According to HSE06, an Al vacancy near the interface of pseudomorphic Al₀.₂₅Ga₀.₇₅N on GaN(0001) (3.5 Å into the Al0.25Ga0.75N from interface 2, the N face, (000-1), of GaN against Al0.25Ga0.75N, at a site bonded to 4 N) (remark: one site in one model; the defect moves or rebonds away from this site; this method missed its lab check) has an a_iso (14N, atom with the most spin, q = +2) of 66.5 MHz.
At the HSE06 level, interstitial oxygen near the interface of SiO₂ on Si₃N₄ (1.5 Å into the amorphous Si3N4 from interface 2, bonded to 3 Si at charge +2, bonded to 2 Si at charge -2) (remark: one site in one model; the defect moves or rebonds away from this site; this method missed its lab check) shows an a_iso (14N, atom with the most spin, q = +1) of 38.9 MHz.
At the HSE06 level, a Ga vacancy near the interface of SiO₂ on the polar faces of GaN (3.3 Å into the GaN from interface 1, the Ga face, (0001), of GaN against SiO2, at a site bonded to 4 N) (remark: one site in one model; the defect moves or rebonds away from this site; this method missed its lab check) shows an a_iso (14N, atom with the most spin, q = +4) of 31.8 MHz.
According to HSE06, the Ga vacancy-H complex in the near-interface region of Al₂O₃ on (0001) GaN (0.8 Å into the GaN from interface 1, the Ga face, (0001), of GaN against Al2O3) (remark: one site in one model; this method missed its lab check) has an a_iso (14N, atom with the most spin, q = +2) of 30.0 MHz.
According to HSE06, nitrogen substituting for oxygen near the interface of amorphous SiO₂ on amorphous InGaZnO₄ (0.8 Å into the amorphous InGaZnO4 from interface 1, at a site bonded to 1 Ga + 1 In + 1 Si) (remark: one site in one model; this method missed its lab check) has an a_iso (14N, atom with the most spin, q = +2) of 42.1 MHz.